Simulation summary

Crystal; Symmetry; Method; Remark; net magnetization [μB per atom]
CsNb30C15O6; Cm; r2SCAN; -; 0.00
Li5CoIr3; P-62m; r2SCAN; the magnetic order is undecided; 0.27
Ca2BeAs2; Ibam; r2SCAN+rVV10; -; 0.00
Y6ZnS4; Cmcm; r2SCAN; -; 0.00